Simulation summary

[r2SCAN meta-GGA] an extra B atom in amorphous TiSi, mean over cells (remark: not checked against measurements; the chain of hops may not join up in DFT; a learned potential made the glass): zero-point energy correction to the activation energy for diffusion = -0.02 eV